Simulation summary

DFT-r2SCAN predicts that the (01-15) facet of rhombohedral Ta4Ru intermetallic in R-3m has a work function Φ of 4.67 eV.